Simulation summary

compound  system  method  remark  result
α-cristobalite SiO$_2$(101) slab bearing 4.9 single silanols (≡Si-OH) per square nanometer of surface  band of the Si-O stretch of OH bonded to Si (mixed with the motion of the slab's own bonds; bend of OH bonded to Si; the higher in wavenumber of 2 such; 6 modes per cell) at the reacting site after the step Zr-O-H* + HfCl4 → Zr-O-HfCl3* + HCl (earlier: ZrCl4 binds at O-H and loses Cl as HCl, then H2O replaces the grafted group's Cl with OH, releasing HCl (three times)), 1.6 nm² surface cell  rev-vdW-DF2  the product may have lower forms  average bond length for the stretching mode 1.632 Å
clean Si(001)-2×1  band of the As-H stretch of AsH2 bonded to Si (the lower in wavenumber of 2 such; one mode per cell) at the reacting site after the step AsH3(g) → AsH2* + H* (at the two atoms of one dimer (bare Si and bare Sn)), 2.4 nm² cell  rev-vdW-DF2  the product may have lower forms  average bond length for the stretching mode 1.547 Å
(0001) face of beta-Si$_3$N$_4$ carrying 6.0 NH$_2$ sites and 6.0 NH sites per nm²  band of the free N-H stretch of hydrogen-bonded NH2 bonded to Si (the lower in wavenumber of 2 such; one mode per cell) at the reacting site after the step N-HfCl(NH2)2* + NH3 → N-Hf(NH2)3* + HCl (earlier: HfCl4 binds at N-H and loses Cl as HCl, then NH3 replaces the grafted group's Cl with NH2, releasing HCl (twice)), 1.5 nm² surface cell  r2SCAN+rVV10  the product may have lower forms  average bond length for the stretching mode 1.015 Å; Cartesian force constant of the bonded pair projected onto the bond axis 40.6 eV/Å²